{"compound": "In4PN3", "space_group": "P-43m", "method": "hybrid DFT (HSE06)", "remark": "doubtful: it includes the strain energy of another functional's geometry", "energy of mixing from InP and InN in the F-43m structure [meV/atom]": 140.5}